Simulation summary

Formula; Symmetry; Case; Method; Result
Rb2LaBiSe4; P2/m; under 1 GPa; LDA; calculated minimum vertical band gap 1.788 eV
Fe14AlSn; Cmmm; +2% equibiaxial strain in (010), other strain components zero; CHGNet 0.3.0 (machine-learned potential); "strain energy 7.973 meV atom⁻¹; half-trace of the in-plane stress tensor (compression negative) 5.226 GPa"
Ba2AgB2Se6; C2/m; -; HSE06; N(E) within ~0.4 eV of E_F 0.102 states/eV per atom
ZrInAl2; P4/mmm; -; PBEsol; bulk elastic modulus 99 GPa